PtNi2Ge4 in R-3m, +2.4% biaxial strain in the (0001) plane by r2SCAN meta-GGA => electronic DOS in a window of about ±0.2 eV centered on the Fermi energy 0.331 states/eV per atom, strain energy 14.56 meV per atom, half-trace of the in-plane stress tensor (compression negative) 6.086 GPa
KInI3 in R3 by PET-MAD-S 1.6+D3(BJ) (machine-learned potential) => formation enthalpy -1.2 eV per atom
rhombohedral Ba2BiSbO6 by MACE-MPA-0 (machine-learned potential) => formation enthalpy -2.2 eV per atom
C7H7NO3Te in P-1 by N12 (remark: doubtful: it includes the strain energy of another functional's geometry) => formation enthalpy -0.1 eV per atom
Pb2Hg3SnS6 in P3m1, lattice parameters set to Pb2Cd3SnS6 values by HSE06 hybrid DFT => theoretical band-gap energy 0.0 eV
Sr2UMnO6 in Fm-3m by EV93 => max. atomic spin moment m_s 3.669 μB
Ru4Ir5 in I4/mmm by DFT (PBEsol) => bulk modulus K 371 GPa
Ti3NbC2N2 in R-3m, under an applied pressure of 3 GPa by PET-MAD-S 1.6 (machine-learned potential) => volume 10 A^3/atom
CuAlW2O8 in P-3m1 by HSE06 hybrid DFT => mass density 6.103 g/cm³, mean nearest-neighbour distance 1.828 Å, unit-cell edge length a 5.587 Å, cell parameter along the c axis 5.900 Å, mean Cu-site bond distance (CN = 20) 3.024 Å
Li2Ba7Sn2P12O40 in P-1 by MACE-MPA-0 (machine-learned potential) (remark: without LO-TO splitting) => highest Γ-point phonon frequency 1169 cm^-1
GaAl2P3 in P3m1, +1.6% axial strain in the [0001] direction by GW (G₀W₀@PBE) => theoretical lowest direct band-gap energy E_dir 2.915 eV
Sn4Cd3PbSe2Te6 in Pm, lattice parameters set to Sn4PbGe3Se2Te6 values by DFT (PBEsol) => mean nearest-neighbour distance 2.998 Å, mean Cd-site bond distance (CN = 6) 2.996 Å
CrPdAu6 in C2/m by r2SCAN meta-GGA => volume 17 A^3/atom
BaSrRhH5 in Imm2, -2.4% uniaxial strain along [100] by DFT (PBEsol) => effective mass of electrons 0.65 m0
Sr3GeO in Pnma, +2.4% uniaxial strain along [010], other dimensions held by evGW0@r2SCAN (remark: doubtful: the k-mesh, or the interpolation on it, may be too coarse) => theoretical band-gap energy 0.8 eV
C16H12O2 in P21/c by r2SCAN+rVV10 => theoretical lowest direct band-gap energy E_dir 2.225 eV